Computed values

hexagonal KHgSb (P6₃/mmc), (11-20) face, 9.6 Å thick film; DFT-PBEsol; electron affinity: 3.15 eV
monoclinic MgGeO₃ (C2/m), (001) face, 11.5 Å thick film; DFT-r2SCAN; electron affinity: 4.70 eV
orthorhombic ordered GaAs₀.₄Sb₀.₆ (Imm2), (100) face, 6.3 Å thick film; WC; electron affinity: 4.54 eV
antifluorite Na2S (Fm-3m), (110) surface, 9.3 Å film; HSE06@PBE; electron affinity: 2.12 eV
monoclinic Hf₂SnS₆ (C2/m), 2D sheet, layer count 1; optB88-vdW; electron affinity: 5.89 eV
orthorhombic SnGe₂C₃ (Imm2), (010) face, 10.0 Å layer with hydrogen surface passivation; HSE06@PBE; electron affinity: 2.02 eV
cubic KI (Fm-3m), (001) face, 7.2 Å thick film; HSE06@PBE; electron affinity: 1.61 eV [lab value: KI (Fm-3m): electron affinity = 1.2 eV]
orthorhombic CsPbBr₃ (Pnma), (010) face, 4.5 Å thick film; PBE+D3(BJ); electron affinity: 2.28 eV
SiCO4 (Cc), (010) surface, 3.9 Å film; PBE+D3; electron affinity: 2.24 eV
rhombohedral InGaO₃ (R-3), (0001) face, 18.8 Å thick film; DFT (LDA); electron affinity: 5.06 eV
CsBiF6 (R-3), (11-20) surface, 8.2 Å film; r2SCAN+rVV10; electron affinity: 6.62 eV
orthorhombic ordered K₀.₅Li₀.₅AuS (Amm2), (010) face, 14.7 Å thick film; DFT-PBE (remark: doubtful: the cells may differ in a second way, such as a distortion that only some of them made, so their differences needn't come from the stated change); electron affinity: 3.01 eV
BN, silicon atom occupying a boron lattice site in a sheet, 11.1% Si doping; DFT-r2SCAN (remark: doubtful); electron affinity: 2.48 eV
BaCl₂, (110)-oriented film, with a thickness of about 10 Å; DFT-PBE; electron affinity: 1.44 eV
t-HfO₂, (100) face, 8.9 Å thick film; DFT-PBEsol; electron affinity: 1.84 eV [lab value: HfO2 (phase not stated): electron affinity = 2.5 eV]
HfSn2Se6 (C2/m), sheet, 2 layers; PBE0@PBE; electron affinity: 5.08 eV
orthorhombic Na₂LiN₃O₆ (Imm2), (010) face, 15.4 Å thick film; DFT-PBEsol; electron affinity: 2.89 eV
monoclinic Bi₂InSbTe₆ (Pm), 2D sheet, layer count 1; PBE+D3(BJ) (remark: doubtful); electron affinity: 4.83 eV
BiInBr₆, neutral vacancy on the bismuth sublattice in a sheet, with +2.4% equibiaxial in-plane strain applied to a 32-atom cell; DFT-PBEsol; electron affinity: 6.07 eV
In4GaP3As2 (R3m), (11-20) surface, 8.3 Å film; DFT-PBEsol; electron affinity: 3.96 eV
orthorhombic ordered Sn₀.₂₅Si₀.₇₅ (Fmm2), (010) face, 4.8 Å layer with hydrogen surface passivation; HSE06@PBE; electron affinity: 3.65 eV
hexagonal GeO₂, (0001) face, 5.8 Å thick film; DFT (LDA); electron affinity: 6.53 eV
tetragonal K₂MgCl₄ (I4/mmm), (100) face, 9.8 Å thick film; DFT-PBEsol; electron affinity: 1.76 eV
trigonal Mg₃P₂ (P-3m1), (11-20) face, 10.3 Å thick film; vdW-DF-cx; electron affinity: 3.32 eV